DFT results

## Si (001) (2×1 phase, H-capped elsewhere), band of the symmetric Si-H stretch of SiH2 bonded to two Si (one mode per cell) at the reacting site after the step Si2H6(g) → Si2H5* + H* (at the two atoms of one dimer (bare Si and bare Si)), 2.4 nm² cell
rev-vdW-DF2 results
remark: the product may have lower forms
harmonic vibrational wavenumber ν̃: 2097 cm-1

## α-Al2O3, carbon–carbon complex (C_Al–C_O), charge -1, C1 symmetry, local vibrational mode: the highest of 3, shared by the defect's C and C
HSE06 at r2SCAN's lattice results
remark: its lab check passed, but had no case like this
ω_harm: 1599 cm-1

## gaseous SrH2⁺, doublet, rearranged, cation of: strontium dihydride
ωB97X-D3(BJ) results
mode 1 harmonic frequency (3 modes sorted low to high): 279 cm-1
mode 2 harmonic frequency (3 modes sorted low to high): 426 cm-1
mode 3 harmonic frequency (3 modes sorted low to high): 4354 cm-1

## low-cristobalite SiO2(101) (single-silanol coverage: 4.9 nm⁻²), band of the O-H stretch of OH bonded to Hf and Si (one mode per cell) at the reacting site after the step O-H* + Hf(OMe)4 → O-Hf(OMe)3* + MeOH, 1.6 nm² cell
r2SCAN+rVV10 results
remark: such values missed their lab check in r2SCAN+rVV10; the product may have lower forms
harmonic vibrational wavenumber ν̃: 3680 cm-1
Morse estimate of the anharmonic vibrational wave number: 3487 cm-1
harmonic frequency with H replaced by D: 2679 cm-1

## 4H-SiC, interstitial boron, 4H polytype, charge +3, C3v symmetry, local vibrational mode: the 2nd highest of 2, 2-fold degenerate, in a phonon gap
HSE06 at r2SCAN's lattice results
remark: its lab check passed, but had no case like this
ω_harm: 658 cm-1

## hydroxylated (001)-oriented monoclinic HfO2 surface with 7.6 × 10¹⁴ bridging OH/cm², band of the O-H stretch of hydrogen-bonded OH bonded to two Hf (the lower in wavenumber of 2 such; one mode per cell) at the reacting site after the step O-H* + SiMe3(NMe2) → O-SiMe3* + HNMe2, 1.1 nm² cell
r2SCAN+rVV10 results
remark: such values missed their lab check in r2SCAN+rVV10; the product may have lower forms
harmonic vibrational wavenumber ν̃: 3264 cm-1
harmonic frequency with H replaced by D: 2378 cm-1

## Ge(100)-(2×1), with one OH and one H on each dimer, and every OH on the same side of the row, band of the torsion of OH bonded to Ge (the higher in wavenumber of 2 such; one mode per cell) at the reacting site after the step O-H* + Hf(NEtMe)4 → O-Hf(NEtMe)3* + HNEtMe, 1.3 nm² cell
r2SCAN+rVV10 results
remark: the product may have lower forms
harmonic vibrational wavenumber ν̃: 763 cm-1
harmonic frequency with H replaced by D: 549 cm-1

## gaseous GaF2, name: gallium difluoride
ωB97X-D3(BJ) results
mode 1 harmonic frequency (3 modes sorted low to high): 182 cm-1
mode 2 harmonic frequency (3 modes sorted low to high): 645 cm-1
mode 3 harmonic frequency (3 modes sorted low to high): 682 cm-1

## β-Si3N4(0001) with surface densities of 6.0 nm⁻² for NH2 and 6.0 nm⁻² for NH, band of the N-H stretch of weakly hydrogen-bonded NH bonded to two Si (one mode per cell) at the reacting site before the step N-H* + SiMe3Cl → N-SiMe2Cl* + CH4, 1.5 nm² cell
DFT-PBEsol results
remark: such values missed their lab check in r2SCAN+rVV10
harmonic vibrational wavenumber ν̃: 3162 cm-1

## c-In2O3, phosphorus at the indium position, charge +2, C2 symmetry, local vibrational mode: the 2nd highest of 4
RPBE at r2SCAN's lattice results
remark: its lab check passed, but had no case like this
ω_harm: 865 cm-1

## Si0.5Ge0.5(100), with OH on each dimer's Si and H on its Ge, on alternate sides of the row, band of the bend of GeH bonded to three Si (mixed with the bend of GeH bonded to two Ge and Si; 2 modes per cell), 1.2 nm² cell
DFT-PBEsol results
remark: one random arrangement of the alloy
harmonic band position averaged over modes with intensities as weights: 538 cm-1

## beta-Ga2O3 (space group C2/m), Be on Ga's site next to interstitial H, charge 0, at a 4-fold site of Ga, Cs symmetry, local vibrational mode: the 3rd highest of 3
RPBE at r2SCAN's lattice results
remark: its lab check passed, but had no case like this; may lie within the host's longitudinal optical band
ω_harm: 857 cm-1

## NH2/H-terminated AlN(10-10) (one NH2 on each surface Al, one H on each surface N), band of the Mo-Cl stretch of Cl bonded to Mo (one mode per cell) at the reacting site after the step N-H* + MoO2Cl2 → N-MoO2Cl* + HCl, 0.9 nm² cell
DFT-PBEsol results
remark: the product may have lower forms; less sure, as it couples to atoms that were held
harmonic vibrational wavenumber ν̃: 312 cm-1

## GaAs, interstitial oxygen, charge 0, C1 symmetry, local vibrational mode: the highest of 2, an asymmetric As-O-Ga stretch
DFT-r2SCAN results
ω_harm: 845 cm-1
harmonic vibrational frequency (64-site supercell, single k-point): 840 cm-1
harmonic frequency ω with the defect oxygen atom labeled as ¹⁸O instead of ¹⁶O: 801 cm-1

## 2H-WS2 (space group P63/mmc), interstitial H next to interstitial H, 2H polytype, at the measured lattice, charge 0, C2h symmetry, local vibrational mode: the 2nd highest of 5, mainly a rattling of the whole H2 molecule
DFT-HSE06 results
ω_harm: 739 cm-1

## GaN, vacancy–hydrogen complex (Va_Ga–H_i), charge -2, Cs symmetry, local vibrational mode: the highest of 4, mainly a stretch of N-H
RPBE at r2SCAN's lattice results
ω_harm: 3181 cm-1

## gaseous FeI(CO)⁺, quintet, cation of: carbonyliodoiron
ωB97X-D3(BJ) results
mode 1 harmonic frequency (6 modes sorted low to high): 15 cm-1
mode 2 harmonic frequency (6 modes sorted low to high): 209 cm-1
mode 3 harmonic frequency (6 modes sorted low to high): 260 cm-1
mode 4 harmonic frequency (6 modes sorted low to high): 263 cm-1
mode 5 harmonic frequency (6 modes sorted low to high): 369 cm-1
mode 6 harmonic frequency (6 modes sorted low to high): 2370 cm-1

## clean Si0.75Ge0.25(001)-2×1, band of the Si-Si stretch of SiH2 bonded to Si (one mode per cell) at the reacting site after the step Si2H6(g) → Si2H5* + H* (at the two atoms of one dimer (bare Si and bare Si)), 2.4 nm² cell
r2SCAN+rVV10 results
remark: the product may have lower forms
harmonic vibrational wavenumber ν̃: 406 cm-1

## gaseous SeF3, name: selenium trifluoride
ωB97X-D3(BJ) results
mode 1 harmonic frequency (6 modes sorted low to high): 88 cm-1
mode 2 harmonic frequency (6 modes sorted low to high): 262 cm-1
mode 3 harmonic frequency (6 modes sorted low to high): 380 cm-1
mode 4 harmonic frequency (6 modes sorted low to high): 584 cm-1
mode 5 harmonic frequency (6 modes sorted low to high): 612 cm-1
mode 6 harmonic frequency (6 modes sorted low to high): 746 cm-1

## monoclinic ZrO2 (space group No. 14), chlorine–hydrogen complex (Cl_O–H_i), charge +2, at a 3-fold site of O, C1 symmetry, local vibrational mode: the highest of 2, mainly a stretch of O-H
HSE06 at r2SCAN's lattice results
ω_harm: 3620 cm-1